Calculated properties

## OH-terminated disordered RuO2 layer on Ru(0001) at 3.8 OH/nm², modelling native ruthenium oxide, reaction O-H* + SiMe2(NMe2)2 → O-SiMe2(NMe2)* + HNMe2 (SiMe2(NMe2)2 = bis(dimethylamino)dimethylsilane), 1.57 nm² cell
optB88-vdW//r2SCAN+rVV10 results
remark: not checked against measurements; its electronic state is in doubt; one patch of a glass that a learned potential made
reaction energy (from the separated reactants to the separated products): -1.39 eV

## IGZO (R3m), Ga-site Ge, in the growth that favours it most, with chemical potentials relative to the elements of 0 eV for Ge and -1.11 eV for Ga
r2SCAN with HSE06 band edges + a hydrogenic model with r2SCAN's band mass results
remark: not checked against measurements
formation energy with Fermi level at valence band top (charge 0): 0.47 eV

## amorphous In-Ga-Zn oxide (In:Ga:Zn = 4:2:3), O atom (bonded to 2 In, 1 Ga and 1 Zn; 2.95 Å from the defect) at an O vacancy holding one H (charge +1; as H on metal; the missing O was bonded to 2 In and 2 Zn; nearest metals Zn at 1.8 Å, Zn at 1.9 Å, In at 2.0 Å, In at 2.6 Å and In at 3.7 Å)
DFT (r2SCAN) results
remark: not checked against measurements; a learned potential made the glass; without the cell's charged background, about 0.2 eV higher per unit of positive charge; with the core hole its sign may differ
initial-state O 1s binding-energy shift (relative to its element's mean in the defect-free film): 0.27 eV
initial-state O 1s binding-energy shift (relative to the same atom without the defect): 0.19 eV

## indium mononitride (P63mc), slip by 1/3[2-1-10] on the (0001) plane, in the shuffle set
DFT (r2SCAN) results
remark: not checked against measurements
unstable stacking fault energy (relaxed only along the normal): 1506 mJ/m²
fraction of the slip at the energy's maximum (relaxed only along the normal): 0.5
greatest restoring stress (relaxed only along the normal): 13.89 GPa

## elementary step CH3C(O)2CHC(CH3)O* + * → CH3C(CH)O* + CH3C(O)O* on Ir(211)
harmonic transition-state theory on optB88-vdW//rev-vdW-DF2 results
remark: the same calculation in rev-vdW-DF2 missed its lab check on barriers
log10 of the forward rate constant in s⁻¹ (200 °C): 11.0
log10 of the forward rate constant in s⁻¹ (300 °C): 11.5
log10 of the forward rate constant in s⁻¹ (400 °C): 11.8
log10 of the backward rate constant in s⁻¹ (300 °C, per site at unit coverages): -5.9

## pristine TiN(100), MoCl5 adsorbed on a full inhibitor layer of methanethiol (bound by MeSH → CH3S* + ½ H2; 6.2 per nm²), 1.78 nm² cell
transition-state theory on rev-vdW-DF2//r2SCAN+rVV10 results
remark: not checked against measurements; it binds more strongly between the inhibitors; its electronic state is in doubt; the adsorbed precursor is ionized, so this holds only at about one per cell; with estimated vibrations
Arrhenius activation energy of molecular desorption (400 °C): 1.00 eV
log10 of the rate constant of molecular desorption in s⁻¹ (250 °C): 7.2
log10 of the rate constant of molecular desorption in s⁻¹ (400 °C): 9.4
log10 of the rate constant of molecular desorption in s⁻¹ (550 °C): 10.7

## monoclinic HfO2 (P21/c), interstitial Ru, net spin 1 μB at charge +1 and 0 μB at charge 0
DD-r2SCAN results
transition level above valence band (+1/0): 4.48 eV
transition level below conduction band (+1/0): 2.10 eV

## epsilon-cobalt monosilicide, Co-site In
DFT-PBEsol results
remark: not checked against measurements
change in formation energy at a hydrostatic volume change of -1.5%: 317 meV
change in formation energy at a hydrostatic volume change of +1.5%: -307 meV
change in formation energy at -2% biaxial strain in the (001) plane: 526 meV
change in formation energy at +2% biaxial strain in the (001) plane: -485 meV
change in formation energy at -1% strain under uniaxial stress along [100]: 92 meV
change in formation energy at +1% strain under uniaxial stress along [100]: -90 meV